First-principles data

## La₃Pt₄Al₂ (#12)
r²SCAN results
optical dielectric constant (real part, 633 nm): -3.8
imaginary relative permittivity (2nk) at 633 nm: 13

## Pt₅ZnTe (#123)
r²SCAN results
optical dielectric constant (real part, 633 nm): -17
imaginary relative permittivity (2nk) at 633 nm: 34

## SrBiSb₂ (#123)
r²SCAN+rVV10 results
optical dielectric constant (real part, 633 nm): -23
imaginary relative permittivity (2nk) at 633 nm: 16

## YCuSn₂ (#129)
r²SCAN results
optical dielectric constant (real part, 633 nm): -7.7
imaginary relative permittivity (2nk) at 633 nm: 9.4